tetragonal SrAu₂ZnGa in No. 119, neutral gallium antisite on the gold site, supercell of 25 atoms by vdW-DF-C09 -> near-Fermi-level density of states (DOS, window half-width ≈ 0.4 eV) 0.440 states/eV per atom
monoclinic Zn₃In₂Ge₃N₈ in No. 6, neutral nitrogen-site vacancy (site 2 of 8), supercell of 32 atoms by r²SCAN (remark: doubtful) -> theoretical largest spacing between adjacent energy levels near the Fermi level 0.249 eV
AlB2-type TaB₂ in No. 191, yttrium-on-tantalum substitution, 4.17% Y doping by r²SCAN -> a 3.095 Å, lattice constant c 3.328 Å, average distance from the dopant site to its 12 nearest neighbors 2.482 Å, lattice volume change on a per-atom basis 0.980 %
orthorhombic Rb₂Pt₃Se₄ in No. 69, chlorine-on-selenium substitution, 25% Cl doping by GGA-PBEsol -> theoretical largest spacing between adjacent energy levels near the Fermi level 0.415 eV, theoretical E_LUMO − E_HOMO 0.000 eV
hexagonal SrPdTe in No. 194, sulfur-on-tellurium substitution, 1 out of 18 by HISS+SOC -> theoretical largest spacing between adjacent energy levels near the Fermi level 0.723 eV, theoretical E_LUMO − E_HOMO 0.723 eV
monoclinic KSnFBr₂ in No. 11, neutral bromine-site vacancy (5-fold site), supercell of 30 atoms by r2SCAN+D3(BJ) -> maximum displacement of a host atom from its unrelaxed position 0.666 Å
trigonal NbB₂ in No. 164, germanium-on-niobium substitution, 1 out of 18 by SG4 (remark: doubtful: it includes the strain energy of another functional's geometry) -> ΔE_sub 5.1 eV
tetragonal La₄Pt in No. 87 by GGA-PBEsol -> near-Fermi-level density of states (DOS, window half-width ≈ 0.4 eV) 1.270 states/eV per atom
orthorhombic YB₂C in No. 55, phosphorus-on-boron substitution (next to 1 B and 2 C), 1 out of 16 by GGA-PBEsol -> near-Fermi-level density of states (DOS, window half-width ≈ 0.4 eV) 0.221 states/eV per atom
orthorhombic Ta₁₃Cr₃ in No. 38, neutral tantalum-site vacancy (site 3 of 7), supercell of 32 atoms by HSEsol -> near-Fermi-level density of states (DOS, window half-width ≈ 0.4 eV) 0.865 states/eV per atom
SnPt3S2Se6, neutral Se vacancy (site 6 of 6) in a sheet, 36-atom cell, from the pure elements by LDA (remark: doubtful: it includes the strain energy of another functional's geometry) -> E_form 2.2 eV
tetragonal Ru₂RhAl₃ in No. 123 by HSE -> near-Fermi-level density of states (DOS, window half-width ≈ 0.2 eV) 0.362 states/eV per atom